1. W at the Σ11 (113)[1-10] symmetric tilt grain boundary of fcc Ir, replacing the most tightly squeezed iridium atom, one solute atom for every 0.86 nm²: DFT-r2SCAN (remark: this method missed its lab check) solute binding energy relative to a substitutional site in bulk Ir, negative if bound 0.06 eV